Computed values

## NiCdCuAl [#216]
PBE results
ΔE_f: 0.03 eV/atom

## SnSiO4 [#3]
WC results
remark: doubtful: it includes the strain energy of another functional's geometry
ΔE_f: -2.04 eV/atom

## HfZrN2 [P-6m2], P-6m2 order with 17% unlike pairs
PET-MAD-S 1.6 (machine-learned potential) results
ΔE_f: -1.94 eV/atom

## MoVSn2Se8 [P2/m]
PBEsol results
remark: doubtful: it includes the strain energy of another functional's geometry
ΔE_f: -0.39 eV/atom

## PtMn2 [#71]
PET-OMat-S (machine-learned potential) results
remark: not the ground state
ΔE_f: -0.17 eV/atom

## HfTi3CN3 [#38]
r2SCAN results
ΔE_f: -1.73 eV/atom

## TiSn2S4Se2 [#164]
AM05 results
remark: doubtful: it includes the strain energy of another functional's geometry
ΔE_f: -0.64 eV/atom

## In8P3As2Sb3 [#6]
SevenNet-0 (machine-learned potential) results
ΔE_f: -0.15 eV/atom

## MgInSe2I [#10]
PBEsol results
ΔE_f: -0.64 eV/atom

## TiSn2S3Se3 [P3m1]
SevenNet-l3i5+D3(BJ) (machine-learned potential) results
ΔE_f: -0.69 eV/atom

## Al3V3P8 [#174]
PBEsol results
ΔE_f: -0.07 eV/atom

## PbZnTe2 [#156]
PBE+D3(BJ)+SOC results
remark: doubtful: it includes the strain energy of another functional's geometry
ΔE_f: -0.18 eV/atom

## Ba2HfZrP4 [#99]
MACE-MPA-0 (machine-learned potential) results
ΔE_f: -1.04 eV/atom

## LiCuF2 [#123]
PBE results
ΔE_f: -1.80 eV/atom

## Hf4Mo2CN5 [P-3m1]
PBE results
remark: doubtful: it includes the strain energy of another functional's geometry
ΔE_f: -0.93 eV/atom

## rhombohedral LaAlO3 [R-3c]
PBE results
remark: doubtful: it includes the strain energy of another functional's geometry
ΔE_f: -3.26 eV/atom
expt.: formation enthalpy = -1801.6 kJ/mol (perovskite, 298 K)

## In3Al2N5 [#160]
PBE results
ΔE_f: -0.35 eV/atom

## YGa3N4 [R-3m]
MACE-MPA-0 (machine-learned potential) results
ΔE_f: -0.34 eV/atom

## AlGa3N4 [#8]
r2SCAN+D3(BJ) results
remark: doubtful: it includes the strain energy of another functional's geometry
ΔE_f: -0.97 eV/atom

## FePd2Pt [Pmmm]
PET-OMat-S (machine-learned potential) results
ΔE_f: -0.10 eV/atom

## BaPbHf2O6 [Pmm2]
SevenNet-l3i5 (machine-learned potential) results
ΔE_f: -2.97 eV/atom

## Pb2SSe [#166]
SevenNet-l3i5 (machine-learned potential) results
ΔE_f: -0.55 eV/atom

## Ga7AlAs8 [#115]
PET-OMat-S (machine-learned potential) results
ΔE_f: -0.35 eV/atom

## CdMg3S2Se2 [Cmm2]
RPBE results
ΔE_f: -1.13 eV/atom